First-principles data

According to DFT (PBEsol), Na2HgSiS4 (space group No. 121) (-1.5% strain applied along the [110] axis) has a cell volume per atom of 23.8 Å3/atom.
According to rMS-RPBEl, InGa2NAs2 (space group No. 44) has a cell volume per atom of 20.5 Å3/atom.
According to rVV10, ordered SnS0.5Te1.5 (space group No. 8) has a cell volume per atom of 34.8 Å3/atom.
According to r2SCAN+D3(BJ), SiH3Cl (monochlorosilane) (space group No. 36) (under an applied pressure of 4 GPa) has a cell volume per atom of 12.4 Å3/atom.
At the MACE-MPA-0 (machine-learned potential) level, Cu2GeSSe2 (space group No. 36) (biaxially strained by +2.4% in the (010) plane) shows a cell volume per atom of 21.6 Å3/atom.
At the PET-OMat-S (machine-learned potential) level, TaWMo2C4 (space group Pmm2) shows a cell volume per atom of 10.7 Å3/atom.
At the DFT (PBEsol) level, CuAlHf2O6 (space group No. 146) (under an applied pressure of 8 GPa) shows a cell volume per atom of 10.5 Å3/atom.
At the HSE06 hybrid DFT level, BaBi2Al2O7 (space group No. 155) shows a cell volume per atom of 17.8 Å3/atom.